DFT results

## InGa₂TeSe₂ (space group P3m1, no. 156)
r²SCAN+D3(BJ) results
mean electron effective mass: 0.13 electron masses

## MnPd₈ (space group I4/mmm, no. 139)
DFT (r2SCAN) results
bulk modulus: 174 GPa